First-principles data

Crystal  Space group  measured  Theory  Remark  Density [g/cm³]
MnIn(BF4)2  P-3m1  -  r2SCAN+U  -  2.97
Ba5As2  C2/c  -  r2SCAN+rVV10  -  4.73
Fe₂NiGe₂  #51  -  DFT (r2SCAN)  -  7.96
Ba₂AlNbS₆  #166  -  DFT (r2SCAN)  -  4.22
MnTi₄Te₈  #12  -  r2SCAN+rVV10  -  6.21
TaSe₅  #63  -  r2SCAN+rVV10  -  6.42
Zr₂Ag₄Zn₃  #69  -  DFT (r2SCAN)  elastically unstable  8.85
Zn₂InGa  #63  -  DFT (r2SCAN)  elastically unstable  7.08
FeCrF5  P-1  -  r2SCAN+U  -  3.79
Pb7Br2F12  P-6  -  DFT (r2SCAN)  -  8.21
Zr3VCo8  R3m  -  DFT (r2SCAN)  -  8.18
KV₂O₄(SeO₃)  #62  -  r2SCAN+U  -  3.22
Ag₂Bi₂PdO₆  #12  -  DFT (r2SCAN)  -  7.25
Ba2Pd3PtSb4  P-4m2  -  DFT (r2SCAN)  -  8.64
Sr6TaO8  Fm-3m  -  DFT (r2SCAN)  -  5.24
UPb₃  #221  density 12.93 g/cm³ (L12, X-ray density, X-ray powder diffraction)  DFT (r2SCAN)  -  12.4